rev-vdW-DF2 gives SiH2F(ads) → SiH2(ads) + F(ads) on the Mo(111) surface (remark: this method missed its lab check) an ETS − EIS, with the adsorbed reactant as initial state of 0.41 eV. rev-vdW-DF2 gives the reaction Ru(C2H5)(CO)2* → Ru(C2H5)(CO)* + CO* on Ru(10-11) (remark: this method missed its lab check) an ETS − EIS, with the adsorbed reactant as initial state of 0.09 eV.